First-principles data

low-density a-InGaZnO4 model with ρ = 5.53 g·cm⁻³, Ga atom (bonded to 5 O; 2.61 Å from the defect) at interstitial H (charge +1; as a hydroxyl; nearest metals Zn at 2.4 Å, Ga at 2.6 Å, Ga at 2.6 Å, In at 3.1 Å and Zn at 3.2 Å) by HSE06 on r²SCAN geometries (remark: such values missed their lab check; a learned potential made the glass) => ⁷¹Ga QCC (C_Q) 17.7 MHz